bare Si(001)-2×1 surface, reaction SiH3CH3(g) → SiH2CH3* + H* (dissociative adsorption; SiH2CH3 goes to the Sb atom and H to the Si atom) at the two atoms of one dimer (bare Si and bare Sb), slab model with a 2.36 nm² lateral cell by r²SCAN+rVV10 => length of the new Si-Sb bond in the product 2.57 Å, length of the new H-Si bond in the product 1.49 Å